Computed values

monoclinic HfO₂, complex formed by an O vacancy and W at the Hf position, charge +2, spin 1, on the O site with 3 Hf at a mean 2.08 Å, about C1 symmetry, nucleus: W with 6 O at 1.93 to 2.23 Å, part of the defect and with the most spin; DFT-HSE06 (remark: transition-metal guests' couplings missed their lab check; much of the isotropic part may be the PAW potential's error; the PAW potential made test molecules' isotropic parts too large; the orbital term is left out, and may be large; the isotropic part lacks core polarization; in a test radical the isotropic part was over 25% off the all-electron value); ¹⁸³W Fermi contact coupling a_iso: -55.8 MHz